Compound	Space group	System	Method	Remark	Calculated electronic band gap [eV]
Mn6S4SeTe	No. 8	-	PBEsol+DMFT	not the ground state	2.2
ZrWMn4	No. 216	-	r²SCAN	-	0.0
Hf3SnC2	P63/mmc	on the lattice of Hf3GaC2	GGA-PBEsol	-	0.0
NbW7	No. 123	under 4 GPa pressure	r2SCAN+SOC	-	0.0
ordered HgS0.4Se0.4Te0.2	No. 12	-	HSE	-	0.0
ordered Mg0.5Zn0.5Se0.75Te0.25	No. 156	-	GGA-PBEsol	-	0.6
Cd2InVAs4	I-4	-0.75% biaxial strain in the (001) plane	HSE	-	0.4
Sc2CuGeO5	No. 156	-	DFT-LDA	-	0.0